First-principles data

## bare W(110), reaction HfCl4 → HfCl3* + Cl* at a full inhibitor layer of dichlorodimethylsilane (bound by SiMe2Cl2 → SiC2H6* + 2 Cl*; 2.0 per nm²), less one molecule per cell,, 1.48 nm² cell, gas at 10 Pa
transition-state theory on rev-vdW-DF2//r2SCAN+rVV10 results
remark: not checked against measurements; from a constrained structure, not a true saddle; the inhibitors move aside, over an unknown barrier; the product can fall back, so it assumes a further step that takes 1 s; with estimated vibrations
base-10 logarithm of the per-site net rate in s⁻¹ at 150 °C, assuming no competing reactions: -1.8
base-10 logarithm of the per-site net rate in s⁻¹ at 250 °C, assuming no competing reactions: -1.3
base-10 logarithm of the per-site net rate in s⁻¹ at 350 °C, assuming no competing reactions: -1.0

## β-Si3N4(0001) with surface group densities of 6.0 nm⁻² (OH) and 6.0 nm⁻² (NH), reaction N-H* + Hf(OtBu)4 → N-Hf(OtBu)3* + tBuOH (Hf(OtBu)4 = tetrakis(tert-butoxo)hafnium), lateral cell area 1.50 nm², under 10 Pa of gas
transition-state theory on HSE06-D3(BJ)//r2SCAN+rVV10 results
remark: r2SCAN+rVV10 missed its lab check on sticking probabilities; a higher saddle may lie on the way; the slab has a lower form; with estimated vibrations
base-10 logarithm of the per-site net rate in s⁻¹ at 150 °C, assuming no competing reactions: -14.3
base-10 logarithm of the per-site net rate in s⁻¹ at 250 °C, assuming no competing reactions: -12.9
base-10 logarithm of the per-site net rate in s⁻¹ at 350 °C, assuming no competing reactions: -11.9
base-10 logarithm of the per-site net rate in s⁻¹ at 450 °C, assuming no competing reactions: -11.2

## amorphous SiO2 with 4.1 OH per nm², reaction O-H* + Ru(EtCp)2 → O-Ru(EtCp)* + EtCpH (Ru(EtCp)2 = bis(ethylcyclopentadienyl)ruthenium) at a full inhibitor layer of (diethylamino)trimethylsilane (bound by SiMe3(NEt2) + H* → SiC3H9* + C4H11N; 2.8 per nm²), 1.45 nm² cell, gas at 10 Pa
transition-state theory on rev-vdW-DF2//r2SCAN+rVV10 results
remark: not checked against measurements; from a constrained structure, not a true saddle; one patch of a glass that a learned potential made; the final products' energy is unknown; the slab has a lower form; with estimated vibrations
base-10 logarithm of the per-site net rate in s⁻¹ at 150 °C, assuming no competing reactions: -63.9
base-10 logarithm of the per-site net rate in s⁻¹ at 250 °C, assuming no competing reactions: -52.3
base-10 logarithm of the per-site net rate in s⁻¹ at 350 °C, assuming no competing reactions: -44.4

## bare Ru(0001) surface, reaction Ru(EtCp)2 → C14H17Ru* + H* (by C-H scission; Ru(EtCp)2 = bis(ethylcyclopentadienyl)ruthenium) at a full inhibitor layer of butanoic acid (bound by nPrCOOH → C4H7O2* + ½ H2; 6.3 per nm²), less one molecule per cell,, lateral cell area 1.57 nm², under 10 Pa of gas
transition-state theory on optB88-vdW//r2SCAN+rVV10 results
remark: not checked against measurements; an unconfirmed saddle; assumes that the H is carried off; the inhibitors move aside, over an unknown barrier; with estimated vibrations
base-10 logarithm of the per-site net rate in s⁻¹ at 150 °C, assuming no competing reactions: -19.5
base-10 logarithm of the per-site net rate in s⁻¹ at 250 °C, assuming no competing reactions: -16.1
base-10 logarithm of the per-site net rate in s⁻¹ at 350 °C, assuming no competing reactions: -13.7